formula  symmetry  case  functional  remark  result
SmNiSi2  Cmcm  -  r2SCAN meta-GGA  -  plasma frequency 4.7 eV; rms Fermi velocity 0.61 ×10⁶ m/s; N(EF) for both spins 0.38 per eV per atom; λ 0.39; electron–phonon transport coupling constant λtr 0.39; phonon energy at which the cumulative transport electron-phonon coupling reaches half its total 20 meV
Li2O2  Immm  p-type carriers  r2SCAN with spin–orbit coupling  -  thermopower at 600 K for a doping level of 1e+18 cm⁻³ 716 μV K⁻¹; thermopower at 600 K for a doping level of 1e+19 cm⁻³ 518 μV K⁻¹; thermopower at 600 K for a doping level of 1e+20 cm⁻³ 323 μV K⁻¹; thermopower at 600 K for a doping level of 1e+21 cm⁻³ 155 μV K⁻¹
alpha-Co2O7P2  -  -  r2SCAN+U and HSE06  -  optical dielectric constant 3.01; ionic dielectric constant 4.45; n 1.73; birefringence Δn 0.045; reflectance in the transparent region below the gap 0.072; electronic polarizability αe 11.6 Å³ per formula unit
InSe3  P1  -  r2SCAN with spin–orbit coupling  The undoped crystal's own electrons and holes change the coefficient by 10 μV/K or more up to 10¹⁹ per cm³ at 900 K, and the second set's often at heavier doping and lower temperature too. Those values, of which some even have their sign reversed, hang on the gap, and on giving electrons and holes the same relaxation time. r2SCAN usually makes a gap too narrow. HSE06 gives these bands a gap of 1.40 eV  S_undoped(600 K) -470 μV K⁻¹; S_undoped(900 K) -326 μV K⁻¹
Ag3BiTe3  R-3  -  r2SCAN+rVV10  without LO-TO splitting  top zone-centre optical mode 138 cm⁻¹
Ba2Hf3S8  C2/m  T/K = 600  r2SCAN+rVV10  -  κL along a 1.3 W m-1 K-1; κL,b 1.3 W m-1 K-1; lattice thermal conductivity along the c axis 1.9 W m-1 K-1
GeO6Sc2Zn  R3  -  r2SCAN meta-GGA  -  average on-site harmonic force constant for zinc 141 N/m; average on-site harmonic force constant for scandium 257 N/m; average on-site harmonic force constant for germanium 393 N/m; average on-site harmonic force constant for oxygen 214 N/m
As2BaMgSr  Cmc21  T/K = 600  r2SCAN+rVV10  -  frequency ω at which the normalized cumulative κL reaches 50% 39 cm⁻¹; frequency ω at which the normalized cumulative κL reaches 90% 99 cm⁻¹